{"compound": "a-InGaZnO₄ (6.9 OH/nm²)", "system": "C atom (bonded to 3 H and In; C-In 2.18 Å) of intact adsorbed (3-dimethylaminopropyl)dimethylindium, surface coverage 0.86 nm⁻²", "method": "r²SCAN on r²SCAN+rVV10 geometries", "remark": "one small patch, and a learned potential made the glass; the surface is metastable, as it has a lower form; partly dissociated, with a bond stretched by over 18%; a bond of the surface opens", "ground-state q_Bader(C) [e]": -0.35, "final-state Bader charge of C, including the core-hole charge [e]": -1.21, "adsorbate's uptake of Bader electrons in response to core ionisation (overstates the charge transfer)": 0.12}
{"compound": "monoclinic ZrO₂ (P21/c) with uncompensated O vacancies on 3.12% of O sites", "system": "lattice-matched to the (001) plane of the polar phase at 0% biaxial strain, in its own lowest-energy orientation, Zr₃₂O₆₂ supercell", "method": "r²SCAN+rVV10", "remark": "not checked against measurements", "energy relative to the polar orthorhombic Pca2_1 film [meV per formula unit]": -23.5}
{"compound": "bare W(110)", "system": "C atom (in C4O4W; bonded to O and W, and to 3 W of the surface; one of 2 alike) of the adsorbed product of the step W(CO)5* → W(CO)4* + CO* (earlier: W(CO)6 dissociates at its bond to CO), coverage 0.88 per nm²", "method": "RPBE ΔSCF on r²SCAN+rVV10 geometries", "remark": "its lab check passed, but had no case like this; the product may have lower forms", "BE(C 1s) relative to the Fermi edge with single-line experimental calibration [eV]": 284.38}
{"compound": "amorphous SiO₂ with a surface OH density of 4.1 nm⁻²", "system": "band of the C-H stretch of CH bonded to two C and Hf (5 modes per cell) at the reacting site before the step O-H* + (O)2Hf(C5H5)(NMe2)* → (O)3Hf(C5H5)* + HNMe2 (earlier: HfCp(NMe2)3 binds at O-H and loses NMe2 as HNMe2, then the grafted group loses NMe2 as HNMe2 to another O-H), supercell cross-section 1.5 nm²", "method": "r²SCAN+rVV10", "remark": "one small patch, and a learned potential made the glass", "average length of the stretching bonds [Å]": 1.082, "Cartesian interatomic force constant along the bond [eV/Å²]": 33.6}
{"compound": "clean GaP(110)", "system": "etch step (*Cl)2(*PH)GaCl → the surface without it + GaCl3(g) (GaCl3 leaving; once the site has reacted with 3 HCl), 1.25 nm^2 surface supercell", "method": "RPBE//r²SCAN+rVV10", "remark": "not checked against measurements; no saddle was found", "Ea [eV]": 0.59}
{"compound": "interstitial H near the interface of pseudomorphic Ge on Si(001)", "system": "4.1 Å into the Si from interface 1, bonded to 2 Si at charge +1, bonded to 1 Si at charge -1", "method": "HSE06 hybrid DFT", "remark": "one site in one model", "spin-only total magnetic moment of the supercell, charge state 0 [μ_B]": 1, "nearest-neighbor distance of the H atom, to Si, charge state 0 [Å]": 1.625, "atomic charge of H in the intrinsic atomic orbital basis, charge state 0 [e]": -0.11, "highest Hirshfeld atomic spin density, on Si, q = 0 [μ_B]": 0.17}
{"compound": "Sr₅Ti₄O₁₃:Pb (Ruddlesden-Popper structure, 4 Pb in place of Sr per 2 f.u.)", "system": "most stable ordering found, fully relaxed to zero stress, space group P-1, a ≤ b in the undistorted Ruddlesden-Popper cell", "method": "DFT-LDA", "remark": "not checked against measurements", "a [Å]": 3.847, "b lattice parameter [Å]": 3.892, "lattice constant c [Å]": 35.765, "formula-unit volume [Å³]": 267.33, "mean bridging-anion bond angle between neighbouring octahedra [degrees]": 170.4, "maximum deviation of the cell angles from 90° [degrees]": 3.3}
{"compound": "HCHO(ads) on CH₂CHCH₂-precovered Mo(110) with a CH₂CHCH₂ areal density of 2.7 × 10^14 cm⁻²", "system": "cell cross-section 1.12 nm^2", "method": "rev-vdW-DF2", "nearest surface Mo distance from adsorbate C [Å]": 2.31, "nearest surface Mo distance from adsorbate H [Å]": 2.05, "nearest surface Mo distance from adsorbate O [Å]": 2.10, "longest C-H bond length in the adsorbate [Å]": 1.16, "d(C–O) in the adsorbate [Å]": 1.43}